Simulation summary

Q: What does r2SCAN give for Nb8Ru [I4/mmm, no. 139] (+1% uniaxial strain along [100])?
A: The DOS near E_F (about ±0.2 eV) is 0.975 states/eV per atom, the strain energy E_s is 0.830 meV per atom and the applied uniaxial stress (σ > 0 for tension) is 1.736 GPa.